According to r²SCAN molecular dynamics, one impact of a neutral 50 eV Ar atom on Cl-passivated 2×1 Si(100) surface with each dimer atom capped by a single Cl (incident along the normal, aimed at a point 0.1 Å from the highest atom, which is Cl, on a line that passes 0.10 Å from Cl 1.9 Å above the top and 0.67 Å from Si at the top, slab at 0 K, depths below the host's highest atom, negative above it) (remark: one trajectory, not a mean) has a gain in potential energy (at 508.8 fs) of 18.81 eV. At the r²SCAN molecular dynamics level, one impact of a neutral 6.8 eV Xe atom on clean Pt(111) surface (incident at 30° from the normal, on a line that passes 1.38 Å from Pt at the top and 1.69 Å from Pt at the top, slab at 0 K, depths below the host's highest atom, negative above it) (remark: one trajectory, not a mean) shows a gain in potential energy (at 118.7 fs) of 3.65 eV, a gain in potential energy (at 154.7 fs) of 2.43 eV, a gain in potential energy (at 190.7 fs) of 2.32 eV, a gain in potential energy (at 226.7 fs) of 2.75 eV, a gain in potential energy (at 298.7 fs) of 2.35 eV and a gain in potential energy (at 334.7 fs) of 1.61 eV. According to r²SCAN molecular dynamics, one impact of a neutral 25 eV Ar atom on clean W(110) surface (incident along the normal, on a line that passes 0.87 Å from W at the top and 0.84 Å from W 2.1 Å below the top, slab at 0 K, depths below the host's highest atom, negative above it) (remark: one trajectory, not a mean) has a gain in potential energy (at 143.8 fs) of 6.86 eV and a gain in potential energy (at 311.8 fs) of 3.82 eV.